BaSnO3 (space group Pm-3m), cubic perovskite structure, in tension along [111], other stresses relaxed by DFT (r2SCAN) (remark: past the first instability in r2SCAN) → d(Ba–O) of the most stretched bond at tensile strain ε = 12.5% 3.150 Å, d(Ba–O) of the most stretched bond at tensile strain ε = 15% 3.198 Å, d(Ba–O) of the most stretched bond at tensile strain ε = 17.5% 3.247 Å, d(Ba–O) of the most stretched bond at tensile strain ε = 20% 3.296 Å, d(Ba–O) of the most stretched bond at tensile strain ε = 22.5% 3.347 Å, d(Ba–O) of the most stretched bond at tensile strain ε = 25% 3.397 Å